* scheelite-type lutetium arsenate: DFT-r2SCAN formation energy from the elements -2.6 eV atom⁻¹
* Cd$_2$CuCsSe$_3$ (space group Ama2): r2SCAN+rVV10 formation energy from the elements -0.8 eV atom⁻¹
* HfAuTlTe$_3$ (space group P2$_1$/m): DFT-r2SCAN formation energy from the elements -0.6 eV atom⁻¹
* bismuth monochloride (space group C2/m): r2SCAN+rVV10 formation energy from the elements -0.8 eV atom⁻¹; vs measured: BiCl (phase not stated): formation enthalpy -31.2 kcal/mol (single crystal, 298 K)
* BaBr2F (space group C2/c): r2SCAN+rVV10 formation energy from the elements -2.6 eV atom⁻¹
* Ir$_2$Tc (space group P2/m): DFT-r2SCAN formation energy from the elements -0.2 eV atom⁻¹
* In$_2$Tl$_2$Ba (space group I4/mmm): DFT-r2SCAN formation energy from the elements -0.4 eV atom⁻¹
* NaGeP (space group R3m): r2SCAN+rVV10 formation energy from the elements -0.4 eV atom⁻¹
* Re$_2$YSiC (space group Cmcm): DFT-r2SCAN formation energy from the elements -0.5 eV atom⁻¹
* Zn$_4$Ag$_5$Mg (space group P2$_1$): DFT-r2SCAN formation energy from the elements -0.1 eV atom⁻¹
* RhCaRbH$_6$ (space group F-43m): DFT-r2SCAN formation energy from the elements -0.3 eV atom⁻¹
* V$_2$Zr$_2$O$_9$ (space group Cmce): DFT-r2SCAN formation energy from the elements -3.1 eV atom⁻¹